Relaxed structures from a DFT study of an O vacancy near the interface of HfO2/SiO2 on Si(001)

They can include metastable forms and reference structures, such as a clean host or a free molecule. Learned potentials proposed many of the starting structures, and made any amorphous part.

A periodic cell (H8Hf66O259Si244), relaxed in HSE06:
577
Lattice="10.8885 10.8885 0 -10.8885 10.8885 0 1.0762 -0.3654 37.9438" pbc="T T T"
O -2.563 8.113 0.202
O -8.032 13.618 0.164
O 2.86 13.618 0.155
O -2.563 19.003 0.214
Si -1.426 9.271 0.26
Si -6.855 14.742 0.297
Si 4.037 14.741 0.288
Si -1.419 20.154 0.267
Si 1.594 1.737 0.432
Si 2.005 7.061 0.376
Si -6.781 9.398 0.43
Si 4.11 9.393 0.429
Si 1.601 12.62 0.419
Si 2.013 17.946 0.368
Si -3.69 6.981 0.486
Si -3.682 17.864 0.5
Si -1.71 3.575 0.624
Si -3.383 12.683 0.567
Si 7.508 12.686 0.582
Si -1.711 14.461 0.615
Si 0.243 8.154 1.545
Si 0.249 19.034 1.545
Si -8.061 10.947 1.625
Si 2.832 10.946 1.621
Si 3.024 5.466 1.718
Si -5.253 8.198 1.746
Si 5.638 8.195 1.749
Si -2.408 10.906 1.711
Si 8.486 10.904 1.715
Si -5.214 13.668 1.66
Si 5.674 13.67 1.663
Si 3.028 16.352 1.713
Si -2.584 5.392 1.793
Si -2.576 16.273 1.8
Si 0.101 2.768 1.865
Si 0.103 13.651 1.852
Si -1.104 6.797 2.989
Si -9.359 9.534 2.997
Si 1.529 9.537 2.995
Si -3.854 9.574 3.045
Si 7.037 9.572 3.046
Si -6.616 12.269 2.979
Si 4.273 12.268 2.978
Si -1.098 17.681 2.992
Si 1.561 4.164 3.071
Si -6.546 6.802 3.121
Si 4.342 6.803 3.124
Si 1.561 15.048 3.062
Si -1.105 1.292 3.193
Si -3.964 4.112 3.155
Si -1.104 12.181 3.186
Si -3.962 14.995 3.155
Si -2.541 2.71 4.432
Si 0.21 5.493 4.436
Si -7.976 8.191 4.38
Si -2.483 8.166 4.365
Si 2.912 8.193 4.38
Si -5.258 10.917 4.38
Si 5.631 10.916 4.38
Si -7.959 13.63 4.375
Si -2.538 13.596 4.43
Si 2.928 13.629 4.372
Si 0.214 16.376 4.435
Si -2.481 19.052 4.365
Si -5.246 5.469 4.531
Si -10.632 10.835 4.492
Si 0.256 10.837 4.489
Si -5.245 16.355 4.53
Si -1.156 4.092 5.765
Si 4.253 4.082 5.797
Si -3.831 6.836 5.796
Si 1.567 6.848 5.772
Si -6.602 9.543 5.754
Si -1.151 9.498 5.787
Si 4.286 9.544 5.753
Si -9.282 12.259 5.78
Si -3.906 12.252 5.773
Si 1.606 12.261 5.779
Si 6.981 12.253 5.773
Si -1.155 14.979 5.765
Si 4.251 14.97 5.795
Si -3.83 17.723 5.795
Si 1.569 17.733 5.772
Si -1.152 20.384 5.789
Si 0.213 2.727 7.122
Si 2.909 5.473 7.125
Si -5.227 8.191 7.129
Si 5.661 8.19 7.127
Si -2.525 10.886 7.104
Si 8.362 10.885 7.104
Si -5.25 13.617 7.132
Si 0.213 13.616 7.123
Si 5.635 13.617 7.131
Si 2.909 16.36 7.127
Si -2.497 5.449 7.155
Si 0.207 8.16 7.157
Si -7.936 10.905 7.152
Si 2.951 10.906 7.151
Si -2.496 16.335 7.154
Si 0.207 19.044 7.157
Si -1.173 1.36 8.462
Si -3.89 4.081 8.486
Si 1.561 4.114 8.477
Si -6.594 6.808 8.479
Si -1.144 6.806 8.525
Si 4.295 6.809 8.48
Si -9.317 9.527 8.487
Si -3.86 9.546 8.49
Si 1.572 9.53 8.489
Si 7.027 9.545 8.491
Si -1.172 12.249 8.464
Si -6.573 12.266 8.513
Si 4.313 12.266 8.514
Si -3.888 14.97 8.488
Si 1.56 15.002 8.479
Si -1.145 17.693 8.527
Si 2.954 2.784 9.823
Si -5.242 5.444 9.849
Si 5.648 5.445 9.85
Si -7.937 8.178 9.847
Si 2.953 8.18 9.847
Si 0.168 10.868 9.818
Si 11.056 10.866 9.815
Si -2.54 13.594 9.844
Si 8.346 13.593 9.841
Si 2.951 13.671 9.826
Si 0.211 5.441 9.872
Si -2.522 8.176 9.866
Si 8.365 8.175 9.866
Si -5.193 10.91 9.858
Si 5.693 10.91 9.858
Si 0.21 16.327 9.875
Si 1.563 1.376 11.054
Si 1.561 12.266 11.062
Si -1.203 4.082 11.178
Si -3.901 6.815 11.203
Si 1.586 6.819 11.204
Si 6.987 6.814 11.208
Si -6.531 9.529 11.184
Si 4.356 9.531 11.188
Si 9.705 9.535 11.25
Si -1.202 14.97 11.186
Si 1.585 17.706 11.206
Si 4.316 4.104 11.258
Si -1.183 9.537 11.252
Si -3.861 12.244 11.275
Si 7.026 12.244 11.274
Si 4.314 14.991 11.258
Si 0.173 2.65 12.411
Si -7.92 10.971 12.381
Si 2.966 10.97 12.39
Si 0.173 13.539 12.423
Si -2.551 5.461 12.553
Si 2.965 5.516 12.592
Si -5.206 8.175 12.619
Si 0.219 8.17 12.563
Si 5.682 8.178 12.623
Si -5.212 13.616 12.643
Si 5.675 13.615 12.642
Si -2.551 16.349 12.561
Si 2.963 16.4 12.594
Si 0.218 19.058 12.563
Si -2.558 10.846 12.684
Si 8.33 10.845 12.683
Si 1.529 4.039 13.683
Si -9.218 9.602 13.72
Si 1.667 9.6 13.73
Si 1.53 14.928 13.698
Si -1.161 6.812 13.91
Si -6.611 12.198 13.909
Si -1.104 12.206 13.915
Si 4.278 12.2 13.914
Si 9.789 12.207 13.904
Si -1.158 17.702 13.917
Si -6.633 6.914 14.035
Si 4.252 6.92 14.038
Si -3.876 15.007 14.009
Si 7.013 15.009 14.001
Si -3.885 9.474 14.136
Si 7.007 9.476 14.14
Si 2.619 2.516 15.042
Si 0.043 5.175 15.042
Si 0.565 0.182 15.139
Si 0.56 11.066 15.149
Si 2.619 13.401 15.056
Si 0.041 16.063 15.055
Si -2.164 2.964 15.159
Si -7.608 8.771 15.193
Si 3.281 8.777 15.205
Si -5.792 10.398 15.211
Si 5.1 10.401 15.215
Si -2.168 13.849 15.175
Si -5.032 5.758 15.301
Si 5.855 5.763 15.3
Si -2.649 7.839 15.448
Si 8.243 7.84 15.457
O 1.563 1.393 15.582
O -1.05 4.078 15.642
O 1.561 12.277 15.584
O -1.054 14.967 15.651
O -3.828 6.76 15.754
O 7.062 6.762 15.751
H 0.83 5.799 16.128
H 0.821 16.685 16.145
O 3.046 3.337 16.377
O 3.04 14.202 16.404
O -2.723 13.08 16.505
O 8.163 13.082 16.485
O 0.32 21.13 16.535
O 0.322 10.249 16.552
H -5.516 10.825 16.613
H 5.377 10.829 16.616
O 5.13 5.394 16.709
O 2.504 8.666 16.677
O 5.135 16.264 16.709
O 2.494 19.532 16.657
O -1.973 8.095 16.931
O -1.978 18.977 16.947
Si 1.294 9.367 17.525
Si 1.293 20.246 17.505
Si 2.581 3.391 17.924
O -4.425 14.419 17.902
O 6.457 14.394 17.908
O -0.85 5.92 17.968
Si -3.032 13.601 18.004
Si 7.861 13.593 17.988
Si 2.576 14.267 17.95
O -0.849 16.81 17.998
O 1.063 3.99 18.05
Si 5.312 4.64 18.115
O 1.06 14.874 18.073
Si 5.31 15.511 18.117
Si -1.093 7.508 18.172
O 0.345 8.245 18.198
Si -1.092 18.399 18.189
O 0.345 19.138 18.199
O -1.674 3.484 18.46
O -8.231 12.794 18.526
O -1.674 14.372 18.479
O 3.818 4.21 18.609
Si -0.393 4.498 18.617
O 2.648 12.79 18.577
O 3.818 15.09 18.619
Si -0.394 15.385 18.644
O -8.911 10.261 18.657
O 1.961 10.263 18.694
O 7.501 12.363 18.946
O -3.42 12.388 18.973
O -4.947 5.542 19.29
O 5.94 5.563 19.288
Si 2.055 11.647 19.533
Si -8.822 11.651 19.481
O -1.862 7.745 19.608
O -1.85 18.651 19.629
O 0.563 1.255 19.863
O 0.554 12.144 19.918
O -4.23 10.08 19.988
O 6.674 10.068 19.97
O -0.182 4.727 20.189
Si 7.547 11.422 20.242
O -0.181 15.609 20.217
Si -3.363 11.437 20.264
O -1.772 11.141 20.464
O 9.137 11.122 20.457
Si -4.514 5.172 20.806
O -7.944 11.491 20.82
Si -4.507 16.075 20.802
O 2.923 11.48 20.878
Si -0.483 1.016 21.044
O -3.074 4.515 21.089
Si -0.512 11.912 21.082
O -3.068 15.422 21.085
Si -1.675 7.977 21.205
Si -1.685 18.876 21.23
Hf -4.887 8.794 21.311
Hf 5.999 8.795 21.295
O -5.609 15.047 21.433
O -4.506 6.646 21.5
O 6.371 6.658 21.503
O 5.27 15.046 21.454
O -0.51 8.932 21.59
O 7.078 12.098 21.623
O -0.533 19.833 21.647
O 3.262 5.771 21.672
O -3.822 12.101 21.654
O 3.24 16.641 21.687
Hf -1.177 4.447 21.803
O -6.736 8.222 21.82
Hf -1.182 15.345 21.832
O -0.844 2.4 21.882
O 4.151 8.243 21.885
O -0.865 13.297 21.921
O -1.555 6.559 22.048
O -3.018 8.539 22.029
O 7.851 8.554 22.037
O -1.574 17.459 22.069
O 2.848 3.161 22.155
Si 3.892 4.375 22.191
O 1.56 7.698 22.165
O 2.84 14.04 22.2
Si 3.882 15.257 22.218
O 1.569 18.605 22.157
O 0.198 0.281 22.32
Si 3.025 7.196 22.379
O 0.123 11.156 22.369
Si 3.031 18.086 22.363
O -5.465 10.252 22.596
O 5.421 10.262 22.574
Hf -7.743 11.927 22.729
Hf 3.126 11.931 22.793
O 0.4 4.786 23.119
Hf 0.693 9.23 23.13
Hf 0.723 20.133 23.137
O 0.381 15.693 23.155
Hf -3.298 6.627 23.305
O -8.259 9.975 23.281
O 2.584 9.961 23.293
Hf -3.312 17.528 23.328
Hf -4.313 11.739 23.544
Hf 6.582 11.745 23.511
O -6.021 12.81 23.555
O 4.896 12.835 23.561
O 1.616 1.811 23.723
O 1.564 12.702 23.734
O 3.85 4.597 23.847
O -4.407 5.017 23.848
O -4.424 15.906 23.833
Hf -0.43 1.548 23.938
O -2.021 4.85 23.923
O 3.846 15.485 23.873
O 3.362 7.218 24.048
O -4.991 7.616 24.024
O 5.883 7.62 24.047
Hf -0.474 12.423 23.986
O -2.493 12.88 24.023
O 8.422 12.862 23.999
O -2.04 15.762 23.95
O 3.374 18.11 24.03
Hf 4.449 9.2 24.124
Hf 1.859 3.825 24.16
Hf -6.429 9.212 24.162
Hf 1.828 14.717 24.189
Hf -0.423 6.018 24.675
O 0.578 7.834 24.661
O 10.673 10.626 24.734
Hf -0.466 16.932 24.724
O 0.579 18.731 24.67
O -2.117 7.412 24.753
O -0.333 10.589 24.768
O -2.158 18.338 24.78
O -4.619 10.145 24.918
O 6.222 10.171 24.891
Hf 5.04 5.929 24.997
Hf -3.405 14.508 25.027
Hf 7.516 14.494 25.012
Hf 5.045 16.827 24.99
O -7.111 11.185 25.12
O 3.71 11.247 25.054
O 0.128 3.062 25.247
O 0.107 13.951 25.279
O 1.407 5.494 25.41
O -4.353 12.6 25.518
O 6.578 12.586 25.513
O 1.37 16.375 25.451
Hf -6.368 13.096 25.705
Hf 4.541 13.109 25.692
O 2.7 3.031 25.892
O 2.706 13.891 25.904
Hf 2.159 7.327 26.016
O -7.2 8.746 26.019
O 3.697 8.8 26.018
O -5.317 14.92 25.954
O 5.604 14.924 25.958
Hf 2.15 18.206 26.02
O 6.702 6.295 26.333
O -4.19 6.341 26.354
O 3.76 6.05 26.516
O 8.641 9.782 26.513
O 3.749 16.908 26.499
O -1.032 5.969 26.576
O -1.095 16.9 26.605
O -2.388 9.644 26.704
Hf 6.866 10.66 26.736
Hf -2.475 7.468 26.755
Hf 8.318 7.593 26.783
Hf -0.408 10.406 26.82
Hf 10.571 10.44 26.792
Hf -4.088 10.655 26.79
O 1.412 11.655 26.85
O 1.51 0.769 26.893
O -2.89 3.782 26.903
O 1.273 9.138 26.872
Hf 3.006 10.503 26.892
O -2.911 14.665 26.918
O 1.307 20.017 26.902
O -0.932 1.465 27.049
Hf -7.797 10.456 26.957
O -0.997 12.321 27.053
Hf 0.96 2.704 27.158
Hf 0.934 13.603 27.181
O 4.669 11.844 27.342
O -6.24 11.912 27.393
O 6.522 8.862 27.563
Hf -4.364 4.951 27.907
Hf -4.374 15.841 27.91
O -0.837 7.891 28.02
O -0.895 18.831 28.023
O 1.951 6.908 28.06
O 1.947 17.795 28.073
O -0.485 3.913 28.206
O -3.656 12.064 28.186
O 7.258 12.053 28.166
O -0.509 14.806 28.201
O 2.232 3.812 28.324
O 2.24 14.703 28.32
Hf -2.037 13.396 28.379
Hf 8.881 13.402 28.371
Hf 3.409 5.478 28.506
O -2.79 6.147 28.528
O 4.915 14.64 28.507
O -5.991 14.662 28.517
Hf 3.406 16.381 28.495
O -2.848 17.085 28.55
Hf -0.918 16.758 28.747
Hf -0.857 5.848 28.775
O -5.656 6.506 28.798
O 5.227 6.456 28.849
O -8.066 9.717 28.914
O 2.796 9.74 28.856
O -0.269 10.32 28.885
O 10.634 10.338 28.871
Hf 0.877 8.519 28.978
Hf 0.848 19.41 28.987
Hf -5.317 12.802 29.224
Hf 5.592 12.79 29.196
Hf -5.206 8.478 29.328
O 0.935 12.768 29.349
O 0.912 1.889 29.38
Hf 5.768 8.385 29.39
O -3.594 14.379 29.417
O 7.304 14.371 29.4
O 5.401 10.538 29.655
O -5.493 10.632 29.758
O 3.728 12.431 29.898
O -7.196 12.466 29.922
O 0.237 6.944 30.129
O 0.184 17.839 30.118
Hf 2.327 3.023 30.215
Hf 2.359 13.892 30.2
O -3.562 8.33 30.252
O -1.614 12.778 30.262
O 9.256 12.774 30.263
O 2.872 5.15 30.381
O 7.376 8.252 30.378
O 2.907 16.027 30.375
Hf 3.596 10.401 30.523
Hf -7.303 10.453 30.573
Hf 0.006 11.395 30.58
Hf 10.886 11.388 30.587
O -1.328 4.673 30.761
O -1.341 15.557 30.765
O 4.418 8.529 30.902
O -6.462 8.566 30.897
O 0.952 9.388 30.88
O 0.899 20.268 30.891
O 5.86 13.4 31.241
O -5.042 13.426 31.265
Hf 7.932 14.141 31.392
Hf -2.964 14.159 31.4
O 1.92 0.87 31.635
O 1.945 11.769 31.606
O 1.06 3.729 31.697
O 1.072 14.605 31.66
Si -3.179 8.46 31.825
Si 7.714 8.435 31.944
Si -0.308 4.536 31.997
Si -0.298 15.407 31.978
O 3.503 3.433 32.071
O -3.805 4.935 32.074
O -1.711 7.904 32.05
Hf 0.279 7.902 32.129
O 3.522 14.308 32.056
O -3.808 15.839 32.101
Hf 0.271 18.774 32.144
O 2.41 18.132 32.246
O -1.716 18.759 32.195
O 2.405 7.25 32.269
O -3.416 9.988 32.274
O 7.466 9.977 32.333
O -1 11.004 32.274
O 9.878 11.007 32.283
Hf 2.517 5.227 32.469
Si -6.075 13.522 32.522
Si 4.835 13.511 32.51
Hf 2.527 16.105 32.453
O 0.34 5.858 32.639
O -3.059 12.623 32.626
O 7.821 12.621 32.64
O 0.364 16.724 32.622
O -4.345 7.612 32.662
O -7.689 9.872 32.728
O 3.212 9.872 32.704
O 6.513 7.617 32.763
Hf -6.825 7.987 32.947
Si -2.476 11.157 32.911
Si 8.413 11.16 32.936
O -6.666 12.043 32.883
O 4.248 12.036 32.879
O 4.753 16.886 32.932
O 4.736 5.985 32.954
Hf 4.065 7.99 32.966
Si -8.17 11.39 33.025
Si 2.741 11.392 32.995
O -1.117 3.625 33.1
Si -4.486 5.984 33.058
Si 6.383 5.969 33.106
O -1.096 14.501 33.093
O 0.266 8.745 33.923
O -5.473 14.218 33.866
O 5.431 14.213 33.854
O 0.295 19.618 33.938
O 1.901 0.805 34.343
O 1.919 11.694 34.313
O 2.444 5.243 34.428
O 2.465 16.126 34.412
O -3.696 5.899 34.482
O -2.644 10.967 34.532
O -3.702 16.756 34.521
O 8.268 10.979 34.558
Si -0.896 14.336 34.75
Si -0.907 3.463 34.758
O 3.427 7.656 34.824
O 3.434 18.54 34.808
O 0.617 2.913 35.11
O 0.628 13.789 35.104
O -1.631 7.484 35.244
O -1.274 4.932 35.31
O -2.083 13.391 35.259
O 3.488 13.431 35.342
O 8.795 13.412 35.277
O -1.266 15.801 35.309
O -1.618 18.353 35.259
O 3.479 2.542 35.354
Si 2.449 6.497 35.442
Si -0.142 8.164 35.361
Si -5.784 13.69 35.39
Si 5.112 13.691 35.38
Si 2.466 17.375 35.432
Si -0.127 19.033 35.37
Si 1.946 1.975 35.473
Si -2.416 6.09 35.473
O -4.687 12.474 35.519
O 6.203 12.472 35.521
Si 1.959 12.852 35.456
Si -2.406 16.959 35.489
Si -3.077 12.138 35.555
Si 7.814 12.149 35.572
O 0.943 7.025 35.719
O 0.957 17.891 35.722
O -0.094 9.235 36.611
O -5.457 14.687 36.639
O 5.437 14.687 36.631
O -0.08 20.107 36.618
O 1.859 1.276 36.93
O 2.861 5.925 36.907
O 1.876 12.148 36.912
O 2.885 16.808 36.897
O -3.05 6.031 36.966
O -3.032 16.899 36.985
O -2.742 11.683 37.059
O 8.145 11.692 37.074
H -0.156 3.63 37.236
H -5.058 9.607 37.164
H 5.833 9.599 37.162
H -0.157 14.522 37.23
O -6.789 7.904 37.901
O 4.1 7.899 37.904
